Calculated properties

Y4C3 (I-43d), (100) surface, ending in half a plane of C over 2 Y, from the bulk band edges | r²SCAN | ionization energy: 3.20 eV
Cu2BaSi2O7 (Pnma), (011) surface, outermost layer O, subsurface O and Si, from the bulk band edges | HSE | electron affinity: 3.30 eV
BeSiAsP (I212121), Li substituting for Be | HSE | transition level above valence band (0/-1): 0.07 eV | transition level below conduction band (0/-1): 1.46 eV
wurtzite AlN (P63mc), Sc on Al's site next to interstitial N | PBE0 | binding energy (positive if they attract) (Sc_Al(0) + N_i(+2) → Sc_Al–N_i(+2)): 0.14 eV | binding energy (positive if they attract) (Sc_Al(0) + N_i(+1) → Sc_Al–N_i(+1)): 0.10 eV | binding energy (positive if they attract) (Sc_Al(0) + N_i(0) → Sc_Al–N_i(0)): 0.57 eV | binding energy (positive if they attract) (Sc_Al(0) + N_i(-1) → Sc_Al–N_i(-1)): 0.69 eV | binding energy (positive if they attract) (Sc_Al(0) + N_i(-3) → Sc_Al–N_i(-3)): 0.87 eV
m-hafnia, Sn substituting for Hf next to Mg substituting for Hf | PBE0 (remark: the host may rearrange around Mg_Hf–Sn_Hf(+2); the host may rearrange around Mg_Hf–Sn_Hf(+1); a lower state of Mg_Hf–Sn_Hf(+1) may be missing) | transition level above valence band (+2/+1): 0.54 eV
hexagonal lanthana, O interstitial next to Y substituting for La | HSE (remark: the host may rearrange around O_i(+2)) | binding energy (positive if they attract) (Y_La(0) + O_i(+2) → Y_La–O_i(+2)): 0.79 eV
BiYSe3 (P21/m), vanadium substituting for Y, growth conditions giving the lowest defect formation energy | r²SCAN+rVV10 with HSE06 band edges | formation energy with Fermi level at valence band top (charge +2): 0.49 eV | formation energy with Fermi level at valence band top (charge +1): 0.48 eV | formation energy with Fermi level at valence band top (charge 0): 0.75 eV | formation energy with Fermi level at valence band top (charge -1): 1.69 eV
CaAl2O4 (P21/c), Cl on O's site, site 4e at 0.49 0.66 0.56, in the growth that favours it most | r²SCAN with HSE06 band edges | formation energy with Fermi level at valence band top (charge +1): -1.46 eV | formation energy with Fermi level at valence band top (charge 0): 4.62 eV | formation energy with Fermi level at valence band top (charge -1): 9.32 eV
pyroxene MnNaGe2O6, (110) surface, outermost layer O, subsurface MnO, from the bulk band edges | r²SCAN+U | electron affinity: 4.95 eV
YAuAl3 (I4mm), (112) surface, ending in Au over YAl2 | r²SCAN | work function: 4.11 eV
ScHf3C2S2 (P3m1), neutral S vacancy, site 1a at 0 0 0.65, S-rich | r²SCAN | unrelaxed formation energy: 4.52 eV | change of net moment: 0.0 μB
gamma-TCP, Cl substituting for O, Wyckoff site 18h, x = 0.16, y = 0.84, z = 0.57 | HSE | transition level above valence band (+1/-1): 4.85 eV | transition level below conduction band (+1/-1): 2.63 eV
Rh5MnSc2B2 (P4/mbm), (110) surface, outermost layer a half-occupied layer of Mn, subsurface ScRh2 | r²SCAN | work function: 3.92 eV
BiGaIr2S6 (P21/m), Bi vacancy | r²SCAN with HSE06 band edges (remark: further charges may be stable) | transition level above valence band (+1/-1): 0.17 eV | transition level below conduction band (+1/-1): 1.48 eV | transition level above valence band (-1/-3): 0.64 eV | transition level below conduction band (-1/-3): 1.00 eV
Mo2RuSe4 (P-1), N substituting for Se, Wyckoff site 2i, x = 0.37, y = 0.63, z = 0.27 | r²SCAN with HSE06 band edges (remark: further charges may be stable) | transition level above valence band (0/-1): 0.33 eV | transition level below conduction band (0/-1): 0.59 eV
zincblende boron arsenide, diffusion of interstitial Au, q = -1 | HSE | migration barrier (within the (1 1 -1) plane): 1.78 eV
BN (F-43m), C on N's site next to a vacancy of N | r²SCAN (remark: C_N–v_N can rearrange into a lower defect; v_N can rearrange into a lower defect) | binding energy (positive if they attract) (C_N(0) + v_N(+2) → C_N–v_N(+2)): 1.63 eV | binding energy (positive if they attract) (C_N(0) + v_N(+1) → C_N–v_N(+1)): 1.21 eV | binding energy (positive if they attract) (C_N(-1) + v_N(+1) → C_N–v_N(0)): 0.93 eV | binding energy (positive if they attract) (C_N(-1) + v_N(0) → C_N–v_N(-1)): 0.30 eV | binding energy (positive if they attract) (C_N(-1) + v_N(-1) → C_N–v_N(-2)): -0.27 eV
ZnHgTe2 (P-4m2), (100) surface, outermost layer a half-occupied layer of ZnTe, subsurface HgTe | r²SCAN+rVV10 | tensile surface stress averaged over directions: 0.2 N/m
InAlSb2 (I-42d), (101) surface, ending in half a plane of Sb over In | r²SCAN+rVV10 | surface energy: 0.76 J/m2
Ni5Si (Cmmm), (001) surface, outermost layer 3 Ni, subsurface Ni2Si and, on the other side, outermost layer Ni2Si, subsurface 3 Ni | r²SCAN | mean surface energy: 2.47 J/m² | mean tensile surface stress averaged over directions: 2.4 N/m
TbTlS2 (R-3m), (10-14) surface, outermost layer S, subsurface TlTb | r²SCAN+rVV10 (remark: 4f levels left out) | tensile surface stress averaged over directions: 0.5 N/m
monoclinic gallium(III) oxide, In substituting for Ga, Wyckoff 4i, x = 0.34, y = 0, z = 0.19, growth conditions giving the defect its lowest formation energy | r²SCAN with HSE06 band edges | formation energy with Fermi level in mid gap: 0.41 eV
IrGd2O6 (P212121), (001) surface, outermost layer O, subsurface O, O and Ir, from the bulk band edges | HSE | electron affinity: 5.48 eV
Ga4SiO8 (C2/m), F on O's site, site 4i at 0.15 0 0.21, in the growth that favours it most | r²SCAN with HSE06 band edges | formation energy with Fermi level in mid gap: -0.39 eV